With Boltzmann equation in the hybrid HSE06, we obtain for PbZn₂SnN₄ [Pmn2₁] a share of the lattice thermal conductivity that is tunnelling between modes at 300 K by the Boltzmann equation in HSE06 of 0.40 %, a ratio of the best direction's lattice thermal conductivity to the worst's at 300 K by the Boltzmann equation in HSE06 of 1.28, a lattice thermal conductivity in its worst direction at 300 K by the Boltzmann equation in HSE06 of 27.29 W/(m K), a mean width of the phonons, as a share of their frequency, at 300 K by the Boltzmann equation in HSE06 of 0.42 % and a mean lattice thermal conductivity in HSE06 at 300 K of 31.3 W/(m K).

Calculations on bct In with linear response in r2SCAN yield an electron-phonon coupling λ of 1.13. When it is measured, the electron–phonon coupling constant is 0.8 (recommended thermodynamic lambda).

With r2SCAN, we obtain for Sr2Pb3O8 [P63mc] a density of 6.96 g/cm³, an energy above competing phases of 74 meV/atom and a cohesive energy of 4.32 eV/atom.

With r2SCAN, we obtain for Sc₂RuIn [P4/mmm] a root-mean-square Fermi velocity of 6.70 10⁵ m/s, a plasma frequency along a of 3.71 eV, a plasma frequency along b of 3.71 eV and a plasma frequency along c of 5.35 eV.